Computed values

r2SCAN+rVV10 run on monoclinic As₂Cs₂SeSn₂ in C2/m, #12 finished: nearest-neighbour Sn–As distance = 2.70 Å, nearest-neighbour Sn–Se distance = 2.74 Å, nearest-neighbour Cs–Se distance = 3.50 Å
HSE06 run on monoclinic Ce₂MgNa₃S₆ in C2/m, #12 finished: computed smallest direct band-gap energy Eg,dir = 0.13 eV
r2SCAN run on Sr2Au4Zn3Bi in P-4m2 finished: bare Drude plasma energy = 4.21 eV, smallest principal value of unscreened ħω_p = 2.69 eV, lowest plasmon energy = 9.51 eV, Q_LSP (−ε′/ε″) at 633 nm = 0.76, solar absorptivity of the opaque material = 30 %, VLT (10 nm film) = 27 %
r2SCAN shifted to the HSE06 gap run on monoclinic AsBr₃Ca₆N₂ in C2/m, #12 finished: refractive index n (λ → ∞) = 2.20, high-frequency dielectric constant ε∞ = 4.83, refractive index at 589 nm = 2.33, Δn(λ → ∞) = 0.009, optical anisotropy Δn (589 nm) = 0.033, constringence = 10
r2SCAN+U run on MgMnWO6 in P42nm finished: magnetization M = 0.0 μB per atom
r2SCAN run on monoclinic Ca₂IrO₆Sr in P2₁/c, #14 finished: average Bader charge of Sr = 1.60 e, average Bader charge of Ca = 1.60 e, average Bader charge of Ir = 2.31 e, average Bader charge of O = -1.18 e
r2SCAN run on SrPd(PO4)2 in C2/c finished: me* along b = 1.1 m0, me* at 16° from the ab-plane normal = 4.7 m0, electron effective mass in a direction tilted 16 degrees from the a axis = 20 m0
r2SCAN+rVV10 run on orthorhombic ClFORu in Imm2, #44 finished: density of states effective mass of holes = 6.9 m0, effective density of states in the valence band at 300 K = 4.5e+20 per cm³, energy offset ΔE to the next same-spin valence band = 0.01 eV
r2SCAN+rVV10 run on triclinic C₁₄H₁₄Sn in P1̄, #2 finished: formation energy per atom = 0.0 eV atom⁻¹
r2SCAN run on monoclinic Au₄InPd in C2/m, #12 finished: Pd 4d PDOS per atom integrated over occupied states = 9.4, occupied Pd 4d band center relative to the Fermi level = -2.53 eV, Au 5d PDOS per atom integrated over occupied states = 9.7, occupied Au 5d band center relative to the Fermi level = -4.61 eV, In 5s PDOS per atom integrated over occupied states = 1.3, occupied In 5s band center relative to the Fermi level = -6.25 eV
r2SCAN+U run on monoclinic Ca₃Ni₂O₁₄Si₄ in C2/c, #15 finished: hole effective mass along [001] = 5.0 m0, hole effective mass along b = 17 m0
r2SCAN run on orthorhombic Ba₂CuGe₃ in Fmmm, #69 finished: electric field gradient (EFG) Vzz at copper nuclei = 5.87 ×10²¹ V/m², EFG asymmetry parameter η at the Cu site = 0.02, Cu quadrupolar coupling magnitude = 31.2 MHz, highest-frequency Cu NQR line = 15.6 MHz
r2SCAN+U run on KNaCuSi4O10 in P-1 finished: magnetic moment at the Cu site = 0.75 μB
r2SCAN run on hexagonal GeMn₃Si₂Ti₃ in P6̄2m, #189 finished: magnetic polarization J = 0.67 T, spin polarization at the Fermi level = 32 %
r2SCAN run on orthorhombic Pd₄Si in Cmmm, #65 finished: nearest-neighbour Pd–Si distance = 2.40 Å
r2SCAN run on monoclinic CuF₆RbRu in C2/c, #15 finished: electron effective mass for density of states calculations = 19 m0, effective density of states in the conduction band at 300 K = 2.1e+21 per cm³, energy distance to the next-lowest conduction band with the same spin orientation = 0.32 eV, hole effective mass mh* = 6.0 m0, density of states effective mass of holes = 7.9 m0, effective density of states in the valence band at 300 K = 5.6e+20 per cm³
r2SCAN run on monoclinic MoO₄Sr in P2₁/c, #14 finished: single-crystal elastic constant C44 = 25.1 GPa, single-crystal elastic constant C55 = 13.2 GPa, single-crystal elastic constant C66 = 18.3 GPa, single-crystal elastic constant C15 = 3.8 GPa, single-crystal elastic constant C25 = -3.1 GPa, single-crystal elastic constant C35 = 0.3 GPa
r2SCAN+rVV10 run on C9H7ClO2 in P21/c finished: nearest-neighbour H–O distance = 1.01 Å, nearest-neighbour C–H distance = 1.09 Å, nearest-neighbour C–O distance = 1.23 Å, dNN(C–C) = 1.47 Å, nearest-neighbour C–Cl distance = 1.76 Å
r2SCAN run on orthorhombic Na₂S₂O₆·2H₂O in Pnma, #62 finished: single-crystal elastic constant C11 = 41.9 GPa, single-crystal elastic constant C12 = 14.5 GPa, single-crystal elastic constant C13 = 15.8 GPa, single-crystal elastic constant C22 = 43.7 GPa, single-crystal elastic constant C23 = 22.9 GPa, single-crystal elastic constant C33 = 46.2 GPa
r2SCAN run on Sc3Zr5 in Pmm2 finished: Sc 3d PDOS per atom integrated over occupied states = 1.8, occupied Sc 3d band center relative to the Fermi level = -0.95 eV, Zr 4d PDOS per atom integrated over occupied states = 3.1, occupied Zr 4d band center relative to the Fermi level = -1.34 eV
r2SCAN+U run on tetragonal ClCuLaNb₂O₇ in P4/mmm, #123 finished: electric field gradient (EFG) Vzz at lanthanum nuclei = 3.70 ×10²¹ V/m², EFG asymmetry parameter η at the La site = 0.00, La quadrupolar coupling magnitude = 18.4 MHz, highest-frequency La NQR line = 3.95 MHz, electric field gradient (EFG) Vzz at copper nuclei = 12.2 ×10²¹ V/m², EFG asymmetry parameter η at the Cu site = 0.02
r2SCAN+rVV10 run on monoclinic FHgI in P2₁/m, #11 finished: electric field gradient (EFG) Vzz at iodine nuclei = -49.7 ×10²¹ V/m², EFG asymmetry parameter η at the I site = 0.12, I quadrupolar coupling magnitude = 827 MHz, highest-frequency I NQR line = 247 MHz, electric field gradient (EFG) Vzz at fluorine nuclei = 6.26 ×10²¹ V/m², EFG asymmetry parameter η at the F site = 0.15
r2SCAN+U run on NaMnSi2O6 in C2/c finished: electron effective mass m* = 1.90 m0
r2SCAN run on YPd3O6 in Cmmm finished: magnetization M = 0.0 μB per atom
r2SCAN run on monoclinic Pd₂S₄Sr in P2₁/m, #11 finished: hydrostatic pressure coefficient of the energy gap = 1.5 meV/GPa, computed hydrostatic deformation potential of the gap (dE_g/dlnV) = -0.08 eV, B = 54.5 GPa
r2SCAN run on tetragonal Au₃Ta in P4/mmm, #123 finished: reflection dip wavelength λ_dip = 440 nm, reflectance at the dip = 41 %
r2SCAN+rVV10 shifted to the HSE06 gap run on orthorhombic AgAlTe₂ in Pmn2₁, #31 finished: n (E ∥ a, λ = 589 nm) = 3.07, n (E ∥ b, λ = 589 nm) = 3.50, refractive index n in the crystallographic c direction at λ = 589 nm = 3.50
r2SCAN shifted to the HSE06 gap run on triclinic B₄Be₃Li₆O₁₂ in P1̄, #2 finished: refractive index n (λ → ∞) = 1.58, high-frequency dielectric constant ε∞ = 2.50, refractive index at 589 nm = 1.59, Δn(λ → ∞) = 0.056, optical anisotropy Δn (589 nm) = 0.057, constringence = 82
r2SCAN run on YAu2Si in Pnma finished: ħω_p = 3.58 eV, root mean square (RMS) electron velocity on the Fermi surface = 5.62 ×10⁵ m/s, ρλ = 22.3 ×10⁻¹⁶ Ω m², ħω_p,min = 2.94 eV, largest intraband plasma frequency = 4.56 eV, ρ0λ along the best axis = 13.2 ×10⁻¹⁶ Ω m²
r2SCAN run on orthorhombic Fe₄In₉Y₁₁ in Cmmm, #65 finished: formation energy per atom = -0.4 eV atom⁻¹
r2SCAN+U run on monoclinic Cr₂Mn₃O₈ in C2/m, #12 finished: computed energy gap = 1.5 eV
r2SCAN+U run on monoclinic AsCeO₃ in P2₁/c, #14 finished: computed energy gap = 1.8 eV